Calculated properties

CuRh$_{5}$Ni$_{4}$ (space group P4/mmm) by PBEsol => incompressibility 254 GPa
Sn$_{2}$Mn$_{2}$Sm (space group I4/mmm) by HISS => density of states within about 0.2 eV of the Fermi energy 0.181 states/eV per atom, electron spin polarization in an energy window around E$_{F}$ 30.25 %, largest atomic spin magnetic moment 5.938 μ_B
VTlF$_{8}$ (space group Amm2) by r2SCAN => cell volume per atom 13.3 Å³ per atom
NaCl-type mercuric oxide, relaxed from I4/mmm by PBEsol => ρ$_{calc}$ 12.65 g/cc, average nearest-neighbour interatomic distance 2.423 Å, unit-cell edge length a 4.845 Å, d$_{min}$(Hg–any atom) 2.423 Å; vs experimental value: HgO (Pnma): density 11.14 g/cm³ (298 K)